crystal & symmetry & case & theory & result \\
\hline
orthorhombic Mn$_{3}$W$_{3}$B$_{4}$ & No. 38 & under uniaxial strain of +2% in the [001] direction & PBEsol & first-shell W bond distance (max.) 2.333 Å; average lateral strain -0.493 % \\
VW & Cmmm & +1% biaxial strain in the (001) plane & PBEsol & first-shell W bond distance (max.) 2.711 Å; (001) out-of-plane strain -1.018 % \\
monoclinic W$_{3}$V$_{2}$C$_{2}$N$_{3}$ & No. 6 & -1.5% isotropic strain within the (001) plane & LDA & first-shell W bond distance (max.) 2.142 Å; (001) out-of-plane strain 0.848 % \\
orthorhombic WNb$_{3}$O$_{8}$ & No. 65 & - & r2SCAN & first-shell W bond distance (max.) 2.032 Å \\
monoclinic W$_{2}$As$_{3}$ & No. 12 & under uniaxial strain of +0.8% in the [100] direction & PBE & first-shell W bond distance (max.) 2.891 Å; average lateral strain -0.242 % \\
orthorhombic ordered WGe$_{0.5}$Si$_{1.5}$ & No. 65 & under uniaxial strain of -1% in the [100] direction & PBEsol & first-shell W bond distance (max.) 2.666 Å; average lateral strain 0.210 % \\
Ta2WCN2 & Pm & +2.4% uniaxial strain along [001] & r2SCAN & first-shell W bond distance (max.) 2.162 Å; average lateral strain -0.625 % \\
monoclinic WZrO$_{5}$ & No. 6 & -1% isotropic strain within the (001) plane & r2SCAN & first-shell W bond distance (max.) 2.062 Å; (001) out-of-plane strain 0.455 % \\
orthorhombic W$_{2}$NbSi$_{6}$ & No. 69 & under uniaxial strain of +2% in the [001] direction & PBEsol & first-shell W bond distance (max.) 2.680 Å; average lateral strain -0.232 % \\
monoclinic Mo$_{5}$W & No. 12 & +2% isotropic strain within the (100) plane & r2SCAN & first-shell W bond distance (max.) 2.788 Å; (100) out-of-plane strain -1.674 % \\
orthorhombic W$_{3}$Ge$_{2}$Si$_{4}$ & No. 42 & under uniaxial strain of +2.4% in the [010] direction & PBEsol & first-shell W bond distance (max.) 2.727 Å; average lateral strain -0.307 % \\
orthorhombic ordered W$_{0.5}$Mo$_{0.5}$Si$_{2}$ & No. 65 & -3% isotropic strain within the (100) plane & LDA & first-shell W bond distance (max.) 2.593 Å; (100) out-of-plane strain 1.075 % \\
monoclinic MoW$_{2}$S$_{6}$ & No. 8 & +1.2% isotropic strain within the (001) plane & PBE+D3(BJ) & first-shell W bond distance (max.) 2.415 Å; (001) out-of-plane strain -0.325 % \\
W$_{2}$TiMoSe$_{8}$ & Pmm2 & under 0.5 GPa pressure & r²SCAN+D3(BJ) & first-shell W bond distance (max.) 2.533 Å; dilatation ΔV/V -1.141 % \\
orthorhombic Al$_{12}$WNbTa$_{2}$ & No. 47 & P = 5 GPa & PBEsol & first-shell W bond distance (max.) 2.814 Å; dilatation ΔV/V -3.265 % \\
orthorhombic ordered W$_{0.25}$Mo$_{0.75}$Ru$_{3}$ & No. 25 & under uniaxial strain of -2% in the [001] direction & PBEsol & first-shell W bond distance (max.) 2.740 Å; average lateral strain 0.567 % \\